Simulation summary

## Ta₄AsBr (space group P4mm, no. 99)
SCAN results
density of states within about 0.2 eV of the Fermi energy: 0.638 states/eV per atom

## calcia
PET-OMAD-S (machine-learned potential) results
Voigt–Reuss–Hill shear modulus: 76.16 GPa
Hill-averaged Young's modulus: 185.6 GPa
C11: 217.8 GPa
C12: 55.89 GPa
C44: 73.12 GPa
lab value: shear modulus 81.12 GPa (rock salt, single crystal, 298 K, Hill average from single-crystal constants, ultrasonic pulse), Young's modulus 181 GPa (polycrystal, 273 K), C11 220.5 GPa (lime, single crystal, 298 K), C12 59 GPa (NaCl type, single crystal, 298 K), C44 83 GPa

## Ir₂CoHfSi₄ (space group Pm, no. 6)
PET-OMat-S (machine-learned potential) results
remark: without LO-TO splitting
top zone-centre optical mode: 435 cm⁻¹

## VNb₂TaC₂ (space group Cm, no. 8), +3.6% uniaxial strain along [100]
WC results
density of states within about 0.2 eV of the Fermi energy: 0.432 states/eV per atom

## Co4HfZrSi4 (space group C2/m)
DFT (PBE) results
a-axis lattice constant: 10.34 Å
lattice constant b: 3.735 Å
unit-cell edge length c: 7.469 Å
ρ: 7.632 g/cm3
average nearest-neighbor distance: 2.367 Å
lattice angle β of the conventional cell: 111.2 deg

## Ti₄CN₃ (space group Pm-3m, no. 221), +0.5% uniaxial strain along [110]
DFT (PBEsol) results
ρ: 5.392 g/cm3
average nearest-neighbor distance: 2.110 Å
d_min(C–first shell): 2.110 Å
distance from C to its farthest first-shell neighbor: 2.116 Å
mean transverse strain ε_trans: -0.110 %

## Hf₄C₃N (space group Pm-3m, no. 221)
DFT (PBEsol) results
heat of formation: -1.40 eV per atom

## ordered Al₀.₅Sc₀.₂₅In₀.₂₅N (space group R3m, no. 160)
DFT (r2SCAN) results
electron effective mass m*: 0.62 m0

## ZrTi3O8 (space group Cm), at 5 GPa
DFT (PBE) results
remark: doubtful
electron effective mass m*: 2.15 m0

## Ti₂CSn MAX phase
DFT (PBE) results
density of states within about 0.2 eV of the Fermi energy: 0.446 states/eV per atom

## Fe₂OSe (space group P4/mmm, no. 123)
hybrid DFT (HSE06) results
remark: not the ground state
largest on-site spin moment: 3.610 μ_B

## Fe₄YLu (space group F-43m, no. 216)
PET-OMat-S (machine-learned potential) results
Voigt–Reuss–Hill shear modulus: 44.16 GPa
Hill-averaged Young's modulus: 109.2 GPa
C11: 123.0 GPa
C12: 42.24 GPa
C44: 46.87 GPa
Poisson's ratio (Voigt–Reuss–Hill average): 0.237